DFT results

* rearranged form of amorphous HfO2 with F, then modified (O replaced by 2 F: 0.8 per nm²), recoil ejection of HfF from the surface, outward-normal kick to the whole HfF group, 2 Hf-O and 5 Hf-F bonds to the surface, Hf 1.77 Å below the highest atom, 1.19 nm² cell, 0 K: RPBE on r²SCAN geometries (remark: not checked against measurements; a learned potential made the glass) single-point removal energy of neutral HfF with no geometry optimization 17.99 eV